Calculated properties

Task: estimate the RPBE result for F diffusion along the Σ7 (321)[-111] symmetric tilt grain boundary in bcc W (remark: the same calculation in r2SCAN missed its lab check).
Answer: relative energy of substitutional F, referenced to the most stable F state there 0.84 eV and relative stability of the F interstitial (energy above the lowest-energy F state there) 0.00 eV

Q: What does PBEsol give for diffusion of fluorine along the Σ3 (111)[1-10] symmetrical tilt grain boundary in face-centered cubic iridium (remark: the same calculation in r2SCAN missed its lab check)?
A: The relative energy of substitutional F, referenced to the most stable F state there is 0.00 eV, the E(F_Ir + V_Ir pair) − E(most stable F state there) is 0.45 eV and the relative stability of the F interstitial (energy above the lowest-energy F state there) is 2.63 eV.

Task: estimate the r2SCAN result for F migration in bulk Ru (remark: this method missed its lab check).
Answer: relative energy of substitutional F, referenced to the most stable F state there 0.00 eV and relative stability of the F interstitial (energy above the lowest-energy F state there) 1.39 eV